Calculations on Ga on Al's site near the interface of Al2O3 on cation-terminated In0.5Ga0.5As(001) (3.3 Å into the amorphous Al2O3 from interface 2, the lower cation-terminated (001) face of In0.5Ga0.5As against Al2O3, at a site bonded to 5 O) with r2SCAN meta-GGA (remark: one site in one model; shallow levels aren't counted; includes a wider rearrangement of the stack) yield a stable charge across the gap of In0.5Ga0.5As of 0.00 e.